Simulation summary

At the PET-MAD-S 1.6 (machine-learned potential) level, HgCd4STe4 (R3m) (remark: without LO-TO splitting) shows a top zone-centre optical mode of 259 1/cm.
At the PBEsol level, In4NAs3 (R3m) (-0.8% biaxial strain in the (0001) plane) (remark: without LO-TO splitting) shows a top zone-centre optical mode of 486 1/cm.
According to PBEsol, Hf3SnC (Pm-3m) (remark: without LO-TO splitting) has a top zone-centre optical mode of 546 1/cm.
According to PBEsol, Cu2ZnCl4 (P-42m) (on the lattice of Cu2ZnBr4) (remark: without LO-TO splitting) has a top zone-centre optical mode of 248 1/cm.
According to PET-OMat-S (machine-learned potential), Ga3Al2N4P (Cm) (+1% biaxial strain in the (010) plane) (remark: without LO-TO splitting) has a top zone-centre optical mode of 642 1/cm.
At the r2SCAN+D3(BJ) level, ZrPtSSe3 (P3m1) (remark: without LO-TO splitting) shows a top zone-centre optical mode of 320 1/cm.
At the PBEsol level, MnAl2 (P4/mmm) (remark: without LO-TO splitting) shows a top zone-centre optical mode of 401 1/cm.
According to HSE06, PdIn2 (I4/mcm) (-1.6% biaxial strain in the (100) plane) (remark: without LO-TO splitting) has a top zone-centre optical mode of 202 1/cm.
At the CAM-B3LYP level, LaFeF6 (Fm-3m) (remark: without LO-TO splitting) shows a top zone-centre optical mode of 618 1/cm.
According to r2SCAN+D4, KInO2 (R-3m) (remark: without LO-TO splitting) has a top zone-centre optical mode of 491 1/cm.
According to PET-OMAD-S (machine-learned potential), Na2CaGeCl6 (R3) (remark: without LO-TO splitting) has a top zone-centre optical mode of 237 1/cm.
At the PBEsol level, Pb3SnO6 (R-3) (remark: without LO-TO splitting) shows a top zone-centre optical mode of 636 1/cm.